DFT results

Formula, Space group, System, Theory, Calculated E_gap [eV], measured
hcp Cu, P63/mmc, "(10-11) surface, 7.9 Å film", PBEsol+D3(BJ), 0.00, "bulk Cu (Fm-3m): band gap = 0 eV (a metal, no gap)"